[r²SCAN+rVV10] defect chalcopyrite HgGa2Se4 [I-4], (100) surface: surface energy γ = 0.55 J m⁻²
[r²SCAN+rVV10] HgGeSb2 [I-42d], (102)-oriented surface: surface energy γ = 0.52 J m⁻²
[DFT (r2SCAN)] NiAs-type IrSn [P63/mmc], (21-30) surface: surface energy γ = 1.56 J m⁻²
[DFT (r2SCAN)] CsCl-type MgAu, (111)-oriented surface: surface energy γ = 1.06 J m⁻²
[DFT (r2SCAN)] Cr2Ru3Al [P-3m1], (01-14)-oriented surface: surface energy γ = 2.70 J m⁻²
[DFT-LDA] FeRh3Bi12 [R-3], (02-21)-oriented surface, non-spin-polarized: surface energy γ = 0.78 J m⁻²
[r²SCAN+U] Mn2FeOsO6 [R3], (01-15) surface (remark: may be polar): surface energy γ = 1.21 J m⁻²
[DFT (r2SCAN)] BaRu2O6 [P-31m], (10-12)-oriented surface: surface energy γ = 0.77 J m⁻²
[r²SCAN+rVV10] CO2 [Pa-3], (100) surface: surface energy γ = 0.14 J m⁻²
[r²SCAN+rVV10] AuAs2P [I-42d], (110) surface: surface energy γ = 0.52 J m⁻²
[DFT (r2SCAN)] Ni3Pd4Ag [P4/mmm], (104)-oriented surface: surface energy γ = 1.42 J m⁻²
[DFT (r2SCAN)] Ca3Sc2O6 [R-3c], (11-20)-oriented surface: surface energy γ = 1.01 J m⁻²
[r²SCAN+rVV10] BeCdSn2As4 [I-42m], (112)-oriented surface (remark: may be polar): surface energy γ = 0.93 J m⁻²
[r²SCAN+rVV10] MgTe [P42/mmc], (210)-oriented surface (remark: may be polar): surface energy γ = 0.45 J m⁻²
[DFT (r2SCAN)] Ba3WO6 [Fm-3m], (210)-oriented surface (remark: perhaps lowered by a distortion): surface energy γ = 0.44 J m⁻²
[DFT (PBEsol)] VNiGe [Pnma], (112)-oriented surface, non-spin-polarized: surface energy γ = 2.00 J m⁻²